Computed values

At the DFT-HSE06 level, GaN (wurtzite), Yb content 16.7% of cation sites (zero stress, one Ga40Yb8N48 special quasirandom structure (SQS)) (remark: not checked against measurements) shows a longitudinal bulk acoustic wave velocity along the c axis, open circuit of 6.68 km/s. According to r2SCAN+rVV10, wurtzite ZnO with Be on 8.33% of the cation sites ((0001) film at +1% biaxial strain, one quasi-random Zn44Be4O48 cell) (remark: not checked against measurements) has a longitudinal bulk acoustic wave velocity along the c axis, open circuit of 6.51 km/s. At the r2SCAN+rVV10 level, wurtzite AlN with 16.7% Sc on the cation sublattice, the Sc atoms occupying only every other basal plane (supercell of Al40Sc8N48, σ_ij = 0 for all components) shows a longitudinal bulk acoustic wave velocity along the c axis, open circuit of 10.03 km/s. According to r2SCAN+rVV10, ZnO (wurtzite), Ca content 16.7% of cation sites (zero stress, one Zn40Ca8O48 special quasirandom structure (SQS)) (remark: not checked against measurements) has a longitudinal bulk acoustic wave velocity along the c axis, open circuit of 6.02 km/s.